Calculated properties

Compound, Space group, Theory, Remark, Calculated band gap [eV]
La₃IrO₇ (lanthanum iridium oxide), "Cmcm, no. 63", HISS, doubtful, 1.59